Simulation summary

Formula, Symmetry, Functional, Real relative permittivity (n² − k²) at 633 nm, Imaginary permittivity ε″ at 633 nm
MAX-phase Nb2GeC, -, r²SCAN, 1.8, 20
Ir3RhLa2Si4, #115, r²SCAN, -0.55, 15
In2Rh3Mg, #123, r²SCAN, -1.5, 19
PtPd2MgB, #123, r²SCAN, -2.6, 31
Zn5Sc4Ba, #123, r²SCAN, -0.58, 16
Au2LaSi2, #139, r²SCAN, 7.3, 19
In6Au3Sr2, #189, r²SCAN, -6.4, 20
InLa5Te4, #87, r²SCAN+rVV10, 0.83, 8.1
PdGa5, P21/m, r²SCAN, -2.1, 32
Ta5Mo4Mn, P4/mmm, r²SCAN, -0.74, 19
Cu3Ta3N, #227, r²SCAN, -0.01, 18
CuKSe3, #15, r²SCAN+rVV10, 0.24, 6.2
alpha-Ta5Si3, #140, r²SCAN, 1.1, 20
Sn5In6, #12, r²SCAN, -33, 24
Hf2NiSi2, C2/m, r²SCAN, 5.9, 21
YMg2Au4Ga, R-3m, r²SCAN, -11, 23